When Ba2La2Co4O11 [P2/m, monoclinic] is calculated with r2SCAN+U, the mean Ba Bader volume is 21.3 Å3, the mean La Bader volume is 17.0 Å3, the mean Co Bader volume is 8.4 Å3 and the mean O Bader volume is 12.0 Å3. We ran r2SCAN+U+rVV10 on LiTl2MnCl6 [P-3m1, trigonal] and found that its magnetization M is 0.4 μB/atom. When MgVTeO6 [P-31c, trigonal] is calculated with r²SCAN, the mean Mg Bader volume is 5.1 Å3, the mean V Bader volume is 6.8 Å3, the mean Te Bader volume is 8.5 Å3 and the mean O Bader volume is 13.1 Å3. When RbZn2NpCl8 [R-3, rhombohedral] is calculated with r2SCAN+U, the number of 4p electrons per rubidium atom in filled states is 6.0, the rubidium 4p band centre (filled states only, valence band top at zero) is -9.95 eV, the number of 3d electrons per zinc atom in filled states is 10, the zinc 3d band centre (filled states only, valence band top at zero) is -6.26 eV, the number of 6d electrons per neptunium atom in filled states is 1.6 and the number of 5f electrons per neptunium atom in filled states is 4.2. We ran r²SCAN on Sr3Pd7In2 [R-3m] and found that its L* (CIELAB colour) is 80, its CIE a* is -1, its CIELAB b* is 5 and its CIE 1976 a,b chroma is 5. We ran r2SCAN+SOC on TiVMnCo [F-43m, cubic] and found that its magnetic polarization J (spin only) is 0.25 T. We ran r2SCAN+U on BiCrWO6 [P42nm, tetragonal] and found that its number of 6s electrons per bismuth atom in filled states is 1.8, its bismuth 6s band centre (filled states only, valence band top at zero) is -7.98 eV, its number of 6p electrons per bismuth atom in filled states is 1.2, its bismuth 6p band centre (filled states only, valence band top at zero) is -4.80 eV, its number of 3d electrons per chromium atom in filled states is 4.0 and its chromium 3d band centre (filled states only, valence band top at zero) is -2.57 eV. We ran r2SCAN shifted to the HSE06 gap on Sr3P3N7 [P2/c] and found that its index of refraction at 589 nm for light polarized 4° from the c-axis is 2.06, its n_b(589 nm) is 2.06 and its RI at 589 nm (almost normal to the bc plane) is 2.11. We ran r2SCAN+U on Ba3AcMn2O8 [Amm2] and found that its saturation magnetic polarisation J_s is 0.39 T and its spin polarization at E_F is 100 %. When Ta2MoGa [P4/mmm] is calculated with r²SCAN, the maximum ρλ over the transport axes is 14.2 ×10⁻¹⁶ Ω m². We ran r2SCAN+rVV10 on CsLuPo2 [R-3m, rhombohedral] and found that its atomic volume is 40 Å^3/atom. When Zr5H8 [I4/m, tetragonal] is calculated with r²SCAN, the number of 4d electrons per zirconium atom in filled states is 3.1, the band center ε_4d − E_F of occupied Zr states is -2.70 eV, the number of 1s electrons per hydrogen atom in filled states is 1.1 and the band center ε_1s − E_F of occupied H states is -6.20 eV.